Calculated properties

| compound | theory | remark | harmonic Gibbs free energy of adsorption at 10 Pa and 200 °C [eV] | harmonic Gibbs free energy of adsorption at 10 Pa and 300 °C [eV] | harmonic Gibbs free energy of adsorption at 10 Pa and 400 °C [eV] |
|---|---|---|---|---|---|
| cyclo-CH2CH2CH2CH2CH2CH2 adsorbed on Mo(110) | r2SCAN+rVV10//rev-vdW-DF2 | the same calculation in rev-vdW-DF2 missed its lab check on binding energies | 0.31 | 0.54 | 0.76 |